Calculated properties

formula  system  theory  remark  result
amorphous HfO2 with 6.7 OH per nm²  reaction O-H* + HfCp(NMe2)3 → O-Hf(C5H5)(NMe2)2* + HNMe2 (HfCp(NMe2)3 = (cyclopentadienyl)tris(dimethylamido)hafnium) at a full inhibitor layer of CF3COOH (bound by CF3COOH + OH* → C2O2F3* + H2O; 4.2 per nm²), 1.19 nm² cell, gas at 10 Pa  transition-state theory on ωB97M-V//r2SCAN+rVV10  not checked against measurements; a surface atom is drawn up, over an unknown barrier; an unconfirmed saddle; one patch of a glass that a learned potential made; with estimated vibrations  log10 of the reverse rate constant in s⁻¹ (250 °C) 1.9
hydroxylated m-ZrO<sub>2</sub>(-111), bridging OH coverage 4.5 nm⁻²  reaction Zr(NMe2)4 → Zr(NMe2)3* + NMe2* (Zr(NMe2)4 = tetrakis(dimethylamido)zirconium) at a full inhibitor layer of (dimethylamino)trimethylsilane (bound by SiMe3(NMe2) + H* → SiC3H9* + C2H7N; 3.0 per nm²), 1.33 nm² periodic slab, gas held at 10 Pa  transition-state theory on r2SCAN+rVV10  not checked against measurements; a higher saddle may lie on the way; from a constrained structure, not a true saddle; other bonds change too; with estimated vibrations  log10 of the reverse rate constant in s⁻¹ (250 °C) -3.8
bare (110) face of tungsten  reaction WOCl4 → WOCl3* + Cl* at a full inhibitor layer of butanethiol (bound by BuSH → C4H9* + S* + ½ H2; 2.7 per nm²), 1.48 nm² periodic slab, gas held at 10 Pa  transition-state theory on rev-vdW-DF2//r2SCAN+rVV10  not checked against measurements; an unconfirmed saddle; each molecule is taken to wait as the bound ion; the inhibitors move aside, over an unknown barrier; the top may be a constrained point on the way into the layer; with estimated vibrations  log10 of the reverse rate constant in s⁻¹ (400 °C) 2.5
bare (0001) face of ruthenium  reaction RuO4 → RuO3* + O*, 1.01 nm² periodic slab, gas held at 10 Pa  transition-state theory on optB88-vdW//r2SCAN+rVV10  r2SCAN+rVV10 missed its lab check on sticking probabilities; a higher saddle may lie on the way; a lower, reacted state exists; its electronic state is in doubt; other bonds change too; the path was followed in a higher electronic state  log10 of the reverse rate constant in s⁻¹ (250 °C) 9.6
bare (111) face of copper  reaction C4H4N* + H2O → pyrrole + OH* at a full inhibitor layer of pyrrole (bound by pyrrole → C4H4N* + ½ H2; 4.0 per nm²), 1.48 nm² periodic slab, gas held at 10 Pa  transition-state theory on rev-vdW-DF2//r2SCAN+rVV10  r2SCAN+rVV10 missed its lab check on layers' densities and losses  log10 of the reverse rate constant in s⁻¹ (250 °C) 12.4; log10 of the reaction probability per collision (250 °C) -4.3
bare TiN(100)  reaction [C2H3O2]* + WCl5 → Cl* + [C2H3O2]WCl4* at a full inhibitor layer of acetic acid (bound by AcOH → C2H3O2* + ½ H2; 5.6 per nm²), less one molecule per cell,, 1.78 nm² cell, gas at 10 Pa  transition-state theory on optB88-vdW//r2SCAN+rVV10  not checked against measurements; from a constrained structure, not a true saddle; in the adsorbed product the ligand only bridges to the surface; the constraint may raise the top; the top lies beyond the product, and no barrier on the way was located; with estimated vibrations  log10 of the reverse rate constant in s⁻¹ (400 °C) 10.6
Cu<sub>2</sub>O(100) with 5.6 bridging OH/nm² (model of native copper oxide)  reaction [C2H5O]* + MoCl5 → Cl* + [C2H5O]MoCl4 at a full inhibitor layer of ethanol (bound by EtOH + OH* → C2H5O* + H2O; 5.6 per nm²), less one molecule per cell,, 1.43 nm² periodic slab, gas held at 10 Pa  transition-state theory on optB88-vdW//r2SCAN+rVV10  not checked against measurements; from a constrained structure, not a true saddle; in the adsorbed product the ligand only bridges to the surface; other bonds change too; with estimated vibrations  log10 of the reverse rate constant in s⁻¹ (400 °C) 7.0
amorphous Al<sub>2</sub>O<sub>3</sub> surface bearing 7.2 OH groups per nm²  reaction [C5H7O2]* + Mo(PhEt)2 → [C5H7O2]Mo(PhEt)* + PhEt (Mo(PhEt)2 = bis(ethylbenzene)molybdenum) at a full inhibitor layer of acetylacetone (enol) (bound by Hacac + OH* → C5H7O2* + H2O; 3.6 per nm²), less one molecule per cell,, 1.11 nm² periodic slab, gas held at 10 Pa  transition-state theory on rev-vdW-DF2//r2SCAN+rVV10  not checked against measurements; a lower path may exist; from a constrained structure, not a true saddle; one patch of a glass that a learned potential made; the slab has a lower form; with estimated vibrations  log10 of the reverse rate constant in s⁻¹ (250 °C) -4.2; log10 of the reaction probability per collision (250 °C) -29.9
(3 NH<sub>2</sub> + 1 NH<sub>3</sub>) per 4 top Al atoms on AlN(0001)  reaction N-H* + MoO2Cl2 → N-MoO2Cl* + HCl, 1.00 nm² periodic slab, gas held at 10 Pa  transition-state theory on optB88-vdW//r2SCAN+rVV10  r2SCAN+rVV10 missed its lab check on sticking probabilities; a higher saddle may lie on the way; a lower path may exist; other bonds change too; the adsorbed by-product has given its proton to another atom; the polar slab has an unscreened field; the saddle may be that of another motion  log10 of the reverse rate constant in s⁻¹ (250 °C) 3.0
amorphous Si<sub>3</sub>N<sub>4</sub> surface with 4.3 NH<sub>2</sub> nm⁻² and 4.3 NH nm⁻²  reaction N-H* + Hf(MeCp)2Me2 → N-Hf(MeCp)2Me* + CH4 (Hf(MeCp)2Me2 = dimethylbis(methylcyclopentadienyl)hafnium) at a full inhibitor layer of acetylacetone (enol) (bound by Hacac + NH2* → C5H7O2* + NH3; 3.4 per nm²), less one molecule per cell,, 1.16 nm² periodic slab, gas held at 10 Pa  transition-state theory on HSE06-D3(BJ)//r2SCAN+rVV10  not checked against measurements; a spectator ligand has slipped on or left its metal; its edge-sharing tetrahedra may be unusually reactive; one patch of a glass that a learned potential made; the slab has a lower form; with estimated vibrations  log10 of the reverse rate constant in s⁻¹ (250 °C) 5.5
amorphous SiO<sub>2</sub> surface bearing 4.1 OH groups per nm²  reaction [C4H9O3P]H* + MoO2Cl2 → [C4H9O3P]MoO2Cl* + HCl at a full inhibitor layer of butylphosphonic acid (bound by BuPO3H2 + OH* → PC4H10O3* + H2O; 3.4 per nm²), 1.45 nm² periodic slab, gas held at 10 Pa  transition-state theory on r2SCAN+rVV10  not checked against measurements; a chelated product may be lower; one patch of a glass that a learned potential made; the slab has a lower form; with estimated vibrations  log10 of the reverse rate constant in s⁻¹ (400 °C) 12.2
amorphous InGaZnO4 with 6.9 OH per nm²  reaction HfCl4 → HfCl3* + Cl*, 1.16 nm² cell, gas at 10 Pa  transition-state theory on HSE06-D3(BJ)//r2SCAN+rVV10  r2SCAN+rVV10 missed its lab check on sticking probabilities; a lower path may exist; an unconfirmed saddle; one patch of a glass that a learned potential made; other bonds change too; the slab has a lower form; with estimated vibrations  log10 of the reverse rate constant in s⁻¹ (250 °C) -0.1
bare Mo(110)  reaction Mo(NMe2)4 → C8H23MoN4* + H* (by C-H scission; Mo(NMe2)4 = tetrakis(dimethylamido)molybdenum) at a full inhibitor layer of acetylacetone (enol) (bound by Hacac → C5H7O2* + ½ H2; 3.3 per nm²), 1.54 nm² cell, gas at 10 Pa  transition-state theory on r2SCAN+rVV10  not checked against measurements; a product has no bond to the surface, and might desorb; an unconfirmed saddle; with estimated vibrations  log10 of the reverse rate constant in s⁻¹ (250 °C) -1.6
bare (0001) face of cobalt  reaction Ru(EtCp)(NC4H4) → C11H12NRu* + H* (by C-H scission; Ru(EtCp)(NC4H4) = (ethylcyclopentadienyl)(pyrrolyl)ruthenium), 0.84 nm² periodic slab, gas held at 10 Pa  transition-state theory on rev-vdW-DF2//r2SCAN+rVV10  this method missed its lab check on sticking probabilities; a higher saddle may lie on the way; crowded by its periodic images; with estimated vibrations  log10 of the reverse rate constant in s⁻¹ (250 °C) 8.4; log10 of the reaction probability per collision (250 °C) 0.0
pristine NiSi(010) in the Pnma setting, where b is the smallest lattice parameter  reaction Ru(tmm)(CO)3 → Ru(tmm)(CO)2* + CO* (with further changes of bonds; Ru(tmm)(CO)3 = tricarbonyl(trimethylenemethane)ruthenium), 1.13 nm² periodic slab, gas held at 10 Pa  transition-state theory on r2SCAN+rVV10  this method missed its lab check on sticking probabilities; a lower, reacted state exists; other bonds change too; the slab has a lower form  log10 of the reverse rate constant in s⁻¹ (250 °C) 5.2